| Crystal | Symmetry | Theory | Bulk modulus [GPa] |
|---|---|---|---|
| PuAl4 | #74 | r²SCAN | 78 |
| In4SiS4 | #205 | r²SCAN | 34 |
| HfMnNi6 | #225 | r²SCAN | 187 |
| niobium germanium carbide MAX phase | #194 | r²SCAN | 206 |
| SnSiO3 | R-3 | r²SCAN+rVV10 | 54 |
| Sc3AsTe3 | #11 | r²SCAN | 48 |
| C15 CaNi2 | #227 | r²SCAN | 101 |
| Ca32Ti7MoN32 | P1 | PBEsol | 92 |